Calculated properties

Task: estimate the r2SCAN result for Y10NiAl3 (P63/mmc).
Answer: Fermi-level density of states 0.71 per eV per atom